First-principles data

compound; symmetry; method; effective mass of electrons [m_e]
I3In2Na; #71; LDA; 0.32
Sr3AsIBr2; P4/mmm; HSEsol; 0.34
In3Y2SbTe6; Cm; r²SCAN; 0.36
In2AlGa3N6; P1; HSE06; 0.18